| formula | symmetry | system | functional | remark | result |
|---|---|---|---|---|---|
| strontium orthogermanate | Ama2 | -2% equibiaxial strain in (010) | SevenNet-l3i5 (machine-learned potential) | - | total energy per atom referenced to zero strain 3.692 meV/atom; direction-averaged in-plane stress σ<sub>ip</sub> (positive for tension) -1.847 GPa |
| Au<sub>2</sub>In<sub>2</sub>Sb | P-3m1 | uniaxially strained by -4.5% along [11-20] | hybrid DFT (HSE06) | doubtful: the k-mesh, or the interpolation on it, may be too coarse | total energy per atom referenced to zero strain -2.434 meV/atom; uniaxial tensile stress (negative in compression) 0.048 GPa |
| BGaP<sub>2</sub> | P-4m2 | uniaxially strained by +0.8% along [100] | DFT (r2SCAN) | - | total energy per atom referenced to zero strain 0.729 meV/atom; uniaxial tensile stress (negative in compression) 1.808 GPa |
| Bi<sub>2</sub>SnZn | I-42d | +1.5% uniaxial deformation along [001], cell otherwise fixed | PET-OMat-S (machine-learned potential) | - | total energy per atom referenced to zero strain 1.344 meV/atom; uniaxial tensile stress (negative in compression) 0.756 GPa |
| zincblende zinc sulfide | - | -3% (111) biaxial strain, out-of-plane dimension fixed | Stillinger-Weber (force field) | - | total energy per atom referenced to zero strain 28.47 meV/atom; direction-averaged in-plane stress σ<sub>ip</sub> (positive for tension) -9.767 GPa |
| gallium(II) sulfide | R-3m | +0.75% [11-20]/[0001] shear strain | r2SCAN+D3(BJ) | - | total energy per atom referenced to zero strain 0.040 meV/atom; shear stress component 0.078 GPa |
| o-hafnium oxide | Pca2<sub>1</sub> | +2% (100) biaxial strain, out-of-plane dimension fixed | DFT (PBEsol) | - | total energy per atom referenced to zero strain 14.34 meV/atom; direction-averaged in-plane stress σ<sub>ip</sub> (positive for tension) 10.14 GPa |
| rhombohedral BaBiO3 | R-3 | -0.8% uniaxial strain along [0001] | r2SCAN+D3(BJ) | - | total energy per atom referenced to zero strain 0.434 meV/atom; uniaxial tensile stress (negative in compression) -1.066 GPa |
| ordered Hf<sub>0.5</sub>Zr<sub>0.5</sub>S<sub>2</sub> | P-3m1 | +1.5% equibiaxial strain in (0001) | r2SCAN+D3(BJ) | - | total energy per atom referenced to zero strain 5.126 meV/atom; direction-averaged in-plane stress σ<sub>ip</sub> (positive for tension) 2.478 GPa |
| ordered ZnSe<sub>0.75</sub>Te<sub>0.25</sub> | Pmm2 | +5.4% [100]/[001] shear strain | DFT-LDA | - | total energy per atom referenced to zero strain 3.255 meV/atom; shear stress component 0.876 GPa |
| Ba2GeO4 | I4/mmm | +2% uniaxial strain along [001] | DFT (r2SCAN) | - | total energy per atom referenced to zero strain 2.274 meV/atom; uniaxial tensile stress (negative in compression) 2.356 GPa |
| Al<sub>2</sub>AsGaP<sub>2</sub> | P3m1 | +0.75% equibiaxial strain in (0001) | CHGNet 0.3.0 (machine-learned potential) | - | total energy per atom referenced to zero strain 0.604 meV/atom; direction-averaged in-plane stress σ<sub>ip</sub> (positive for tension) 0.533 GPa |
| SnTiO3 | P21/m | +1.2% biaxial strain in the (010) plane | rVV10 | - | total energy per atom referenced to zero strain 1.028 meV/atom; direction-averaged in-plane stress σ<sub>ip</sub> (positive for tension) 0.893 GPa |
| Th2N2Se | P-3m1 | -2% uniaxial strain along [1-100] | LAK | - | total energy per atom referenced to zero strain 3.763 meV/atom; uniaxial tensile stress (negative in compression) -2.795 GPa |
| F<sub>5</sub>KZr | Immm | -0.5% equibiaxial strain in (001) | DFT-LDA | - | total energy per atom referenced to zero strain 0.401 meV/atom; direction-averaged in-plane stress σ<sub>ip</sub> (positive for tension) -0.729 GPa |
| germanium disulfide | P3<sub>1</sub>21 | -1.5% equibiaxial strain in (0001) | DFT (PBEsol) | - | total energy per atom referenced to zero strain 2.007 meV/atom; direction-averaged in-plane stress σ<sub>ip</sub> (positive for tension) -0.987 GPa |
| Se<sub>5</sub>Sn<sub>3</sub>Te | R3 | -0.75% equibiaxial strain in (0001) | r2SCAN+rVV10 | - | total energy per atom referenced to zero strain 1.179 meV/atom; direction-averaged in-plane stress σ<sub>ip</sub> (positive for tension) -0.934 GPa |
| Au<sub>4</sub>Ti | I4/m | +2.4% equibiaxial strain in (110) | EAM (force field) | - | total energy per atom referenced to zero strain 5.390 meV/atom; direction-averaged in-plane stress σ<sub>ip</sub> (positive for tension) 1.879 GPa |
| Ag<sub>2</sub>AsBiO<sub>6</sub> | C2 | +2.4% uniaxial deformation along [100], cell otherwise fixed | PET-OMat-S (machine-learned potential) | - | total energy per atom referenced to zero strain 4.361 meV/atom; uniaxial tensile stress (negative in compression) 3.933 GPa |
| YBiO2I2 | P4mm | +3% biaxial strain in the (001) plane | rVV10 | - | total energy per atom referenced to zero strain 16.66 meV/atom; direction-averaged in-plane stress σ<sub>ip</sub> (positive for tension) 3.439 GPa |
| AlB2N3 | P63mc | -0.5% biaxial strain in the (0001) plane | DFT (PBEsol) | - | total energy per atom referenced to zero strain 0.890 meV/atom; direction-averaged in-plane stress σ<sub>ip</sub> (positive for tension) -3.534 GPa |
| In4P3Sb | Amm2 | -0.75% biaxial strain in the (100) plane | DFT (r2SCAN) | - | total energy per atom referenced to zero strain 1.064 meV/atom; direction-averaged in-plane stress σ<sub>ip</sub> (positive for tension) -0.851 GPa |
| zincblende cadmium sulfide | - | +2.4% uniaxial deformation along [111], cell otherwise fixed | PET-OMat-S (machine-learned potential) | - | total energy per atom referenced to zero strain 4.115 meV/atom; uniaxial tensile stress (negative in compression) 2.055 GPa |
| InN<sub>4</sub>Sc<sub>2</sub>Y | P4/mmm | +2% (001) biaxial strain, out-of-plane dimension fixed | DFT (PBEsol) | - | total energy per atom referenced to zero strain 12.73 meV/atom; direction-averaged in-plane stress σ<sub>ip</sub> (positive for tension) 8.037 GPa |